Simulation summary

With r2SCAN, we obtain for a Zn atom (bonded to 4 O; 3.77 Å from the defect) at interstitial H (charge -1; as H on metal; nearest metals Zn at 1.6 Å, Zn at 1.7 Å, In at 3.0 Å, Zn at 3.3 Å and In at 3.4 Å) in amorphous indium-zinc oxide (2:1 In:Zn) (remark: not checked against measurements; a learned potential made the glass; usually not the lowest form at this charge; without the cell's charged background, about 0.2 eV higher per unit of positive charge; with the core hole its sign may differ) an initial-state contribution to the Zn 1s binding energy shift from the average over Zn atoms in the defect-free film of -0.07 eV and an initial-state Zn 1s core-level shift (CLS) from the same atom's binding energy in the pristine structure of -0.02 eV.
With ωB97X-D3(BJ), we obtain for gaseous LuMe2 (name: dimethyllutetium) a Lu–C distance (center to ligand) of 2.278 angstrom and a C–Lu–C interatomic angle of 114 deg.
Calculations on free-standing GaTe monolayer with an Ga adatom with r2SCAN+rVV10 (remark: depends on the cell's size; such values missed their lab check) yield an acceptor level (0/-) above E_v of 1.99 eV, an acceptor level (0/-) below E_c of -0.14 eV and a vacuum-referenced (0/-1) charge transition level of -3.55 eV.
With transition-state theory on HSE06-D3(BJ)//r2SCAN+rVV10, we obtain for the reaction O-H* + Zr(NMe2)4 → O-Zr(NMe2)3* + HNMe2 (Zr(NMe2)4 = tetrakis(dimethylamido)zirconium) at a full inhibitor layer of acetic acid (bound by AcOH + OH* → C2H3O2* + H2O; 3.4 per nm²), less one molecule per cell, on amorphous SiO2 with 4.1 OH per nm² (1.45 nm² cell, gas at 10 Pa) (remark: not checked against measurements; from a constrained structure, not a true saddle; one patch of a glass that a learned potential made; the slab has a lower form; with estimated vibrations) a log10 of the net turnover frequency in s⁻¹ at 150 °C, neglecting competing reactions of 3.9, a log10 of the net turnover frequency in s⁻¹ at 250 °C, neglecting competing reactions of 2.3 and a log10 of the net turnover frequency in s⁻¹ at 350 °C, neglecting competing reactions of 1.1.
Calculations on an O atom (neighbours Ga at 1.88 Å (which has 3 O), Ga at 1.89 Å (4 O), In at 2.19 Å (5 O); 2.31 Å from the defect) at an O vacancy holding one H (charge 0; as H on metal; the missing O was bonded to 1 In and 3 Ga; nearest metals Ga at 1.9 Å, Ga at 2.1 Å, In at 2.3 Å, Ga at 2.3 Å and In at 3.5 Å) in amorphous indium-gallium oxide (1:5 In:Ga) with r2SCAN (remark: a learned potential made the glass; it may ionize in a larger cell; this form is never the stable one in HSE06) yield a s-channel spin population in the atom's projector augmented-wave sphere of 0.008 electrons and a n_p↑ − n_p↓ within the atomic PAW sphere of 0.040 electrons.
Calculations on an isolated Mn adatom on clean β-Mo2N(001) with rev-vdW-DF2 yield a nearest-neighbor Mo distance at the lowest-energy site of 2.62 angstrom, a vertical distance above the outermost atom of the clean surface, at the minimum-energy site of 1.27 angstrom, a net Bader charge at the lowest-energy adsorption site of 0.09 e and a magnitude of the Hirshfeld atomic spin population N↑ − N↓ of the adatom at the minimum-energy site of 3.74 μ_B.
Calculations on a free-standing (110) film of 8 cation layers cut from polar orthorhombic (Pca21) ZrO2 (polar axis c, at +3% biaxial strain, bare) with r2SCAN+rVV10 (remark: not checked against measurements) yield a mean bond length of surface oxygen with 2 cation neighbours of 2.01 angstrom, an average Bader charge of 2-fold coordinated surface O of -1.25 e, a mean bond length of surface oxygen with 3 cation neighbours of 2.15 angstrom and an average Bader charge of 3-fold coordinated surface O of -1.32 e.
With r2SCAN-D4/SMD//B3LYP-D4, we obtain for the cleavage of the Si–O bond by HF in water for the SiF3-OGe(OH)3 cluster model of oxidized SiGe (3 additional explicit water molecules, 1 M etchant, associative mechanism) (remark: this method missed its lab check) a Gibbs energy change ΔG for forming the prereaction complex from the separated reactants at 25 °C of 9.5 kJ mol⁻¹, a Gibbs free energy of the first transition state (Si-F bond formation) relative to the separated reactants at 25 °C of 22.5 kJ mol⁻¹, a Gibbs free energy of the first intermediate (adduct) relative to the separated reactants at 25 °C of -14.0 kJ mol⁻¹, a G_rel of the second TS (H transfer and Si–O bond formation, 25 °C, zero at the isolated reactants) of 6.1 kJ mol⁻¹, a relative free energy at 25 °C of the adduct formed as the second intermediate, with the sum of the isolated reactants set to zero of -8.1 kJ mol⁻¹ and a TS3 free energy referenced to the free reactants (H transfer, 25 °C) of -8.4 kJ mol⁻¹.
Calculations on gaseous NMe2Pr (name: N,N-dimethylpropylamine) with binary-encounter-Bethe (BEB) theory on Hartree-Fock orbitals with an ωB97M-V threshold (remark: not checked against measurements) yield an electron energy E_max at peak ionization cross section of 76 eV.
Calculations on SiHCl(ads) → SiCl(ads) + H(ads) on the Rh(211) surface with harmonic transition-state theory on optB88-vdW//rev-vdW-DF2 (remark: the same calculation in rev-vdW-DF2 missed its lab check on barriers) yield a log₁₀ of the forward rate constant k_f (s⁻¹) at 200 °C of 11.4, a log₁₀ of the forward rate constant k_f (s⁻¹) at 300 °C of 11.7, a log₁₀ of the forward rate constant k_f (s⁻¹) at 400 °C of 11.9 and a base-10 logarithm of the per-site reverse rate constant in s⁻¹ at 300 °C and unit coverages of 0.6.
Calculations on CF2O(ads) → CF2(ads) + O(ads) on the Cu(111) surface with harmonic transition-state theory on rev-vdW-DF2 (remark: this method missed its lab check on barriers) yield a log₁₀ of the forward rate constant k_f (s⁻¹) at 200 °C of -4.6, a log₁₀ of the forward rate constant k_f (s⁻¹) at 300 °C of -2.0, a log₁₀ of the forward rate constant k_f (s⁻¹) at 400 °C of -0.1, a base-10 logarithm of the per-site reverse rate constant in s⁻¹ at 300 °C and unit coverages of 10.6 and a log10 of the reaction probability per gas-surface collision at 300 °C of -15.6.
With rev-vdW-DF2 on r2SCAN+rVV10 geometries, we obtain for one He atom in a-SiC:H with 42 at.% H (modeled as Si40C44H60) (remark: not checked against measurements; the glass is a bond-switching model) an overall permeation barrier along the optimal minimum-energy path (MEP) through the glass, referenced to the isolated gas species (5-cell median) of 0.61 eV and a median E_a for diffusion (highest transition state on the easiest route through the glass vs. the most stable site, n = 5 cells) of 0.64 eV.